Computed values

When an O atom (bonded to 2 In and 1 Ga at 1.87 to 2.15 Å) in low-density a-InGaZnO₄ model with ρ = 5.24 g·cm⁻³ (defect-free quenched configuration #8) is calculated with HSE06 on r2SCAN geometries (remark: such values missed their lab check; a learned potential made the glass), the nuclear quadrupole coupling constant C_Q of ¹⁷O is 5.98 MHz.